formula  system  theory  remark  ΔE$_a$,app (covered − clean), with gas-phase reference states [eV]
H$_2$O$_2$* dissociation to OOH* + H* on Cl/Mo(110) with 8.9 Cl atoms/nm²  cell cross-section 1.12 nm^2  r2SCAN+rVV10//rev-vdW-DF2  the same calculation in rev-vdW-DF2 missed its lab check on clean surfaces' barriers; only an estimate, as no saddle converged; a reactant or product has no intact minimum; the clean surface's value is doubtful  1.54
the reaction O2* → 2 O* on Ir(211) precovered with 1.6 (Cp) per nm²  1.82 nm² cell  rev-vdW-DF2  this method missed its lab check on clean surfaces' barriers; the clean surface's value is doubtful; the clean surface's cell may differ in width  -0.04